Computed values

Crystal	Case	Functional	Shortest bond length Si-F [Å]	Longest bond length Si-F [Å]	Bond length Si-N (to the surface) [Å]	Height above the adsorbate-free surface's top heavy atom [Å]
pristine TiN (100) facet	Si atom (bonded to 4 F, and to N of the surface) of intact adsorbed SiF4, coverage 0.86 × 10¹⁴ cm⁻²	r2SCAN+rVV10	1.67	1.68	1.71	1.7